DFT results

Compound & Symmetry & Functional & Mass density [g cm⁻³] & Energy above the lowest-energy combination of other phases [meV per atom] & Cohesive energy (E$_{coh}$) [eV/atom] \\
\hline
trigonal potassium yttrium carbonate & P312 & DFT-r2SCAN & 2.91 & 33 & 6.01 \\